Calculations on a neutral Al$_\text{Ga}$ center (site 2 of 6) in AlGa$_6$N$_3$P$_4$ in No. 160 (42-site supercell, all Δμ = 0 relative to the elemental phases) with DFT-r2SCAN yield a formation energy of -0.38 eV.

Calculations on a neutral V$_\text{Au}$ center (4-fold site) in Au$_3$GaLa$_2$Zn$_4$ in No. 115 (30-site supercell, all Δμ = 0 relative to the elemental phases) with r2SCAN-L (remark: doubtful: it includes the strain energy of another functional's geometry) yield a formation energy of 1.01 eV.

Calculations on a neutral Vac$_\text{P}$ center in B$_2$PV$_5$ in No. 140 (32-site supercell, all Δμ = 0 relative to the elemental phases) with DFT-r2SCAN yield a formation energy of 6.21 eV.

With PET-OMat-S (machine-learned potential), we obtain for a neutral V$_\text{Cs}$ center in elpasolite Cl$_6$Cs$_2$LaNa in No. 225 (30-site supercell, all Δμ = 0 relative to the elemental phases) (remark: doubtful: the cell's symmetry or starting geometry may have kept it from a lower structure) a formation energy of 4.62 eV.

With r2SCAN+SOC, we obtain for a neutral V$_\text{Ru}$ center (site 1 of 2) in Al$_9$NiRu$_2$Ti$_4$ in No. 99 (32-site supercell, all Δμ = 0 relative to the elemental phases) (remark: doubtful: it includes the strain energy of another functional's geometry) a formation energy of 1.84 eV.

With DFT-HSE06, we obtain for a neutral Pb$_\text{i}$ center in CaPb$_2$SrTe$_4$ in No. 10 (32-site supercell, all Δμ = 0 relative to the elemental phases) (remark: doubtful: it includes the strain energy of another functional's geometry) a formation energy of 2.42 eV.

With TM, we obtain for a neutral Vac$_\text{V}$ center (site 3 of 3) in MoV$_6$W in No. 123 (32-site supercell, all Δμ = 0 relative to the elemental phases) (remark: doubtful: it includes the strain energy of another functional's geometry) a formation energy of 3.13 eV.

Calculations on a neutral V$_\text{Se}$ center (site 1 of 3) in HgS$_3$Se$_3$Zn$_5$ in No. 25 (24-site supercell, all Δμ = 0 relative to the elemental phases) with DFT-PBEsol yield a formation energy of 1.79 eV.